First-principles data

Crystal  Space group  Case  Theory  Remark  Result
alpha-quartz SiO2  P3221  C on O's site next to S on O's site, charge +1, spin 1/2, about C1 symmetry, nucleus: S with 1 C at 1.76 Å and 2 Si at 2.18 to 2.27 Å, part of the defect, 1.76 Å from the atom with the most spin  r2SCAN on HSE06 geometries  -  site spin magnetisation (Voronoi-cell integration) 0.098 electrons
product-side complex along the gas-phase abstraction path from VOCl3 + CH3 to VOCl2 + CH3Cl  -  doublet spin state  ωB97X-D3(BJ)  -  relative entropy at 298 K and 1 bar (vs. separated reactants) -116.8 J/(mol K); Hirshfeld charge of the first reactant fragment -0.20 e; net spin population (α − β) on the first reactant moiety 0.99
CH3C(C)NC adsorbed on the mixed aluminum/cobalt-terminated (110) face of CoAl already covered with 3.3 AlCl species per square nanometer  -  slab area 0.91 × 10⁻¹⁴ cm² per cell  rev-vdW-DF2  -  d(C_ads–Co_surf), shortest 1.86 Å; d(C_ads–Al_surf), shortest 2.25 Å; longest C–N bond in the adsorbed species 1.38 Å; longest carbon-carbon bond length in the adsorbate 1.49 Å; C–H bond length in the adsorbate 1.10 Å
the reaction Mo(CH2CHCH2)Cp(CO)2* → Mo(CH2CCH2)Cp(CO)2* + H* on Mo(321) precovered with 10.8 O per nm²  -  1.67 nm² cell  harmonic transition-state theory on rev-vdW-DF2  this method missed its lab check on clean surfaces' barriers; an adsorbed state may be short-lived; it may split as it lands; may be too fast, as any rise to the separated fragments isn't counted  log10 k_fwd (s⁻¹) at 200 °C 0.7; log10 k_fwd (s⁻¹) at 300 °C 2.8; log10 k_fwd (s⁻¹) at 400 °C 4.2
lattice diffusion of Sb in fcc Ir  -  -  DFT-PBEsol  the same calculation in r2SCAN missed its lab check  energy of substitutional Sb relative to the lowest-energy Sb configuration there 0.00 eV; energy difference between the substitutional Sb–vacancy pair on Ir sites and the most stable state of Sb there 1.26 eV
neutral Si–Ge bond hydrolysis in Si(GeH3)(OH)2–GeH3 (SiGe cluster model) in water  -  associative reaction in pure water with 4 more waters included explicitly  PBE0-D3(BJ)/SMD//B3LYP-D4  this method missed its lab check; the change with temperature is unreliable; ωB97M-V's barriers for Ge and SiGe are far above those from measured etch rates  lg(k/s⁻¹) per bond from Eyring theory in pure H2O at 80 °C 1.4; lg(k/s⁻¹) per bond from Eyring theory in pure H2O at 160 °C 1.7
the reaction NH3* → NH2* + H* on Ru(0001) precovered with 3.1 Me-amd per nm²  -  1.59 nm² cell, Me-amd: N,N'-dimethylacetamidinate  harmonic transition-state theory on RPBE//rev-vdW-DF2  the reactant is unbound in this method, so this means little  log10 k_fwd (s⁻¹) at 200 °C 3.8; log10 k_fwd (s⁻¹) at 300 °C 5.5; log10 k_fwd (s⁻¹) at 400 °C 6.7
aqueous cleavage of the Si-O bond of Si-OH at a corner of the cage Si4O6, whose other corners bear H (a cluster model of SiO2) by water (helped by H3PO4)  -  extra explicit waters: 3, etchant: 1 M, mechanism: associative  LC-ωPBE-D3(BJ)/SMD//B3LYP-D4  this method missed its lab check; a structure keeps a stray imaginary mode  Gibbs energy of activation at 25 °C taken as the largest increase from the reactants or any preceding minimum 52.0 kJ mol⁻¹; decadic logarithm of the Eyring–Polanyi rate per bond in s⁻¹ at 25 °C with etchant at 1 mol dm⁻³ 3.7
pristine β-Ga2O3(010)  -  C atom (bonded to 3 H and C) of intact adsorbed EtSH, θ = 0.73 nm⁻²  HSE06 ΔSCF on r2SCAN+rVV10 geometries  not checked against measurements; the surface is metastable, as it has a lower form; at best metastable, as a reacted form is lower  C 1s core-electron binding energy shift (ΔCEBE) from C bonded to 3 H and C in an isolated EtSH molecule 0.07 eV
clean 4H-SiC(11-20)  -  removal of one surface atom as Si(g), periodic surface cell, 1.07 nm² in area  RPBE//r2SCAN+rVV10  not checked against measurements; an upper bound  minimum removal energy over the sites sampled, any ligands coming from the surface 6.17 eV
zincblende GaAs  -  complex formed by substitutional B on the Ga site and substitutional Zn on the Ga site, charge -1, atom: As with 1 B at 2.15 Å, 1 Zn at 2.47 Å and 2 Ga at 2.47 Å, 2.1 Å from the defect  r2SCAN ΔSCF  such values missed their lab check; one k-point can split like atoms by about 0.3 eV  As 3d core-level shift relative to the perfect crystal -0.30 eV; initial-state component of the arsenic 3d XPS chemical shift, referenced to the defect-free host -0.32 eV; final-state contribution to the As 3d core-level shift relative to the perfect crystal 0.02 eV
amorphous In-Ga-Zn-O (In:Ga:Zn = 1:2:1)  -  O atom (bonded to 2 Ga and 2 Zn; 3.65 Å from the defect) at an O vacancy with one H 3.9 Å away (charge -1; as H on metal; the missing O was bonded to 1 In, 2 Ga and 1 Zn; the metals nearest to the vacant site are Ga at 1.8 Å, In at 2.0 Å, In at 2.2 Å, Zn at 2.5 Å and In at 3.2 Å)  HSE06 on r2SCAN geometries  such values missed their lab check; a learned potential made the glass; the structure isn't a minimum in HSE06; metals trap two of the electrons, and in HSE06 such forms are almost never as stable as charge +1; the sign means little, as η is near 1  C_Q(¹⁷O) 3.84 MHz
SiO2 on Si0.75Ge0.25(110) strained to Si  -  added P atom (bonded to 2 O at 1.61 to 1.62 Å and 1 Si at 2.34 Å; 1.5 Å into the amorphous SiO2 from the interface) at a Si dangling bond (backed by two O and one Si) with P in place of the Si (charge 0; 1.5 Å into the amorphous SiO2 from the interface) in a stack  r2SCAN ΔSCF on HSE06 geometries  atoms' shifts narrowly missed their lab check; one small model of the interface  P 2p3/2 core-level energy below the Si0.75Ge0.25 valence band maximum, with one-point calibration to experiment 131.34 eV
a-InGaO (In:Ga = 1:2)  -  O atom (of those within 4 Å) whose 1s level changes most at interstitial H (charge -1)  HSE06 ΔSCF on r2SCAN geometries  not checked against measurements; a learned potential made the glass; without the cell's charged background, about 0.2 eV higher per unit of positive charge; some sites include a lasting rearrangement of the glass; most sites probably have a lower form  O 1s core-level shift (CLS) from the mean O 1s binding energy of the defect-free film, averaged over the 13 sites with 1 In and 2 Ga nearest neighbours -0.30 eV
CF3COOH adsorbed on bare monoclinic HfO2(-111)  -  coverage 0.76 per nm², intact  r2SCAN+rVV10  at best metastable, as a reacted form is lower in r2SCAN+rVV10; a bond of the surface opens  distortion energy of the surface on adsorption 1.64 eV; molecular deformation energy on adsorption 2.26 eV; interaction energy between the deformed adsorbate and the deformed surface -6.22 eV; ΔEc,nl on adsorption (nonlocal dispersion term) -0.38 eV
organosilicate glass (SiCOH) with CH2 as a quarter of its bridges (modelled as Si32C16O48H32)  -  reaction Si-O + H2S → Si-SH + H-O of one molecule with one Si-O bond, at one 1.62 Å bond picked as typical, with the attacked Si bonded to 3 O and 1 C, and the leaving O to 2 Si at an angle of 133° to the bond  PBE0-D3(BJ) on r2SCAN+rVV10 geometries  the same calculation in r2SCAN+rVV10 missed its lab check on reaction energies; the glass is a bond-switching model; the attacked bond doesn't fully break  ΔE_rxn (vs. free molecule + empty glass, negative = favourable) 1.68 eV
a-InZnO (In:Zn = 1:3)  -  H atom (neighbours Zn at 1.61 Å (which has 3 O), Zn at 1.66 Å (2 O); nearest O at 2.56 and 2.63 Å) at an O vacancy holding one H (charge 0; as H on metal; the missing O was bonded to 1 In and 3 Zn; nearest metals Zn at 1.6 Å, In at 2.1 Å, Zn at 2.1 Å, Zn at 2.1 Å and Zn at 3.1 Å)  DFT (r2SCAN)  a learned potential made the glass; it may ionize in a larger cell; this form is never the stable one in HSE06  local s spin magnetization inside the PAW sphere 0.041 electrons
theta-Al2O3  -  complex formed by substitutional F on the O site and the H interstitial, charge -1, spin 1/2, on the O site with 3 Al at a mean 1.83 Å, about C1 symmetry, nucleus: Al with 3 O at 1.76 to 1.80 Å and 1 F at 1.93 Å, with the most spin  hybrid DFT (HSE06)  this charge is never the stable one; the isotropic part lacks core polarization  ²⁷Al Fermi contact coupling A_iso 672 MHz; axial part b of the aluminum-27 hyperfine interaction (A∥ = A_iso + 2b) 28.9 MHz
amorphous In-Ga-Zn-O (In:Ga:Zn = 2:1:3)  -  O atom (bonded to 2 In and 2 Zn; 2.61 Å from the defect) at an O vacancy holding two H (charge 0; as two H on metals; the missing O was bonded to 3 In and 1 Zn; nearest metals In at 2.0 Å, In at 2.1 Å, Zn at 2.5 Å, In at 2.6 Å and Zn at 3.2 Å)  DFT (r2SCAN)  not checked against measurements; a learned potential made the glass; with the core hole its sign may differ  O 1s binding energy shift in the initial-state approximation, relative to the O mean in the pristine film 0.04 eV; ΔEB(O 1s, initial state) with respect to the same site in the defect-free cell 0.28 eV
amorphous In-Ga-Zn-O (In:Ga:Zn = 10:1:1)  -  O atom (bonded to 3 In; 2.89 Å from the defect) at interstitial H (charge -1; as H on metal; nearest metals In at 1.8 Å, In at 2.6 Å, In at 2.9 Å, In at 3.0 Å and In at 3.1 Å)  LAK on r2SCAN geometries  such values missed their lab check; a learned potential made the glass; the structure isn't a minimum in HSE06; usually not the lowest form at this charge; the sign means little, as η is near 1  C_Q(¹⁷O) -5.09 MHz
zinc-blende InP  F-43m  interstitial H next to interstitial H, charge 0, D2d symmetry  RPBE at r2SCAN's lattice  -  length of the defect's H-H bond from a single-k-point calculation in a supercell of 64 sites 0.753 Å
monoclinic ZrO2  -  substitutional Be on the Zr site, M_tot = 1 μ_B at q = -1, M_tot = 0 μ_B at q = -2  DD-r2SCAN  it has rearranged away from the named sites; one charge is never the lowest (negative U); from an extrapolated curve; such values missed their lab check  Franck–Condon relaxation energy in charge state -1 after a vertical transition from charge state -2 1.23 eV; Huang–Rhys factor S for relaxation in charge state -1 from the geometry of charge state -2 29
reaction ScCp2Cl* → ScCp2* + Cl* on Al/Sc-terminated Al3Sc(111) precovered with 2.5 (Cp) per nm²  -  slab area 2.03 × 10⁻¹⁴ cm² per cell  harmonic transition-state theory on optB88-vdW//rev-vdW-DF2  the same calculation in rev-vdW-DF2 missed its lab check on clean surfaces' barriers; the surface itself rearranges; any barrier to entering the layer is left out; may be too fast, as any rise to the separated fragments isn't counted  log10 of the reactive sticking probability at 300 °C, assuming no blocking by the layer -2.0
RuCl4* + AlH2* -> AlH2Cl* + RuCl3* on Al/Ru-terminated RuAl (110)  -  -  r2SCAN+rVV10//rev-vdW-DF2  the same calculation in rev-vdW-DF2 missed its lab check; the slab's lower magnetic state isn't used; further bonds break past the saddle  energy barrier measured from the isolated adsorbed reactants 0.81 eV
wurtzite GaN alloyed with Be and Si at 4.17% and 4.17% of the cation sites, respectively  -  cell and ions relaxed to zero stress, single Ga44Be2Si2N48 SQS cell  DFT (LDA)  not checked against measurements  static dielectric constant perpendicular to c at fixed strain 9.75; ε33^S (static) 10.75
β-Si3N4(0001) functionalized with 6.0 NH2 and 6.0 NH per square nanometer  -  reaction Ga-N-H* + TiCl4 → Ga-N-TiCl3* + HCl (next cycle's ligand exchange; following N-H* + GaMe3 → N-GaMe2* + CH4 and then N-GaMe2* + NH3 → N-GaMe(NH2)* + CH4 and then N-GaMe(NH2)* + NH3 → N-Ga(NH2)2* + CH4; the grafted Ga is bonded to one N and one NH2 of the surface), simulation box cross-sectional area: 1.50 nm2  transition-state theory on r2SCAN+rVV10  this method missed its lab check on barriers; a higher saddle may lie on the way; the products lie above the transition state  log10 of the rate constant (s⁻¹) for reaction from the adsorbed state at 100 °C -0.4; log10 of the rate constant (s⁻¹) for reaction from the adsorbed state at 200 °C 2.3; log10 of the rate constant (s⁻¹) for reaction from the adsorbed state at 300 °C 4.1; log10 of the rate constant (s⁻¹) for reaction from the adsorbed state at 400 °C 5.3
a-InGaO (In:Ga = 1:1)  -  In atom (bonded to 5 O at 2.12 to 2.16 Å), melt-quench model no. 8, without defects  HSE06 on r2SCAN geometries  such values missed their lab check, which had only other elements; a learned potential made the glass  ¹¹⁵In nuclear quadrupole coupling constant (C_Q) 294 MHz
gaseous Ti(NEtMe)3  -  name: tris(ethylmethylamido)titanium  binary-encounter-Bethe (BEB) theory on G0W0 levels//ωB97X-D3(BJ)  not checked against measurements  total electron-impact ionization cross section at 50 eV 38.2 Å²; total electron-impact ionization cross section at 70 eV 40.1 Å²; total electron-impact ionization cross section at 100 eV 38.9 Å²; total electron-impact ionization cross section at 200 eV 30.8 Å²; total electron-impact ionization cross section at 500 eV 18.0 Å²; total electron-impact ionization cross section at 1000 eV 10.9 Å²
otherwise H-covered Si(110)  -  band of the Si-H stretch of SiH bonded to three Si (4 modes per cell) beside the reacting site before the step BCl3(g) → BCl2* + Cl* (at two bonded surface atoms (bare Si and bare Si)), 1.3 nm² cell  r2SCAN+rVV10  not checked against measurements  absolute IR intensity A per cell (E-field perpendicular to the surface) 38 km/mol
amorphous In-Ga-Zn oxide (In:Ga:Zn = 4:1:1)  -  Zn atom (bonded to 5 O; to 4 O without the defect; 3.02 Å from the defect) at an O vacancy holding two H (charge +2; as one H on metal and a hydroxyl; the missing O was bonded to 3 In and 1 Zn; nearest metals In at 2.1 Å, In at 2.3 Å, Zn at 2.3 Å, In at 2.6 Å and Ga at 3.3 Å)  DFT (r2SCAN)  not checked against measurements; a learned potential made the glass; without the cell's charged background, about 0.2 eV higher per unit of positive charge; with the core hole its sign may differ  Zn 1s binding energy shift in the initial-state approximation, relative to the Zn mean in the pristine film 0.36 eV; ΔEB(Zn 1s, initial state) with respect to the same site in the defect-free cell 0.07 eV
gas-phase reaction ZnCpMe → ZnCp + Me  -  -  a collision-limit estimate on PBE0-D3(BJ)  not checked against measurements  log10 of the upper-bound first-order rate constant (s⁻¹) in the high-pressure limit at 200 °C -14.6; log10 of the upper-bound first-order rate constant (s⁻¹) in the high-pressure limit at 300 °C -8.9; log10 of the upper-bound first-order rate constant (s⁻¹) in the high-pressure limit at 400 °C -4.9
Rh  Fm-3m  Ti-C pair (Ti on Rh's site and interstitial C), 108-site supercell, 4.27 Å apart, sharing 1 host neighbour, C beside 6 Rh  DFT (r2SCAN)  -  change in relaxation volume upon pair formation -0.3 Å3; max. displacement of a matrix atom 0.11 Å; net Bader charge of titanium 1.53 e; nearest Ti–Rh separation 2.63 Å; off-centre shift of titanium relative to its lattice site 0.02 Å; net Bader charge of carbon -0.56 e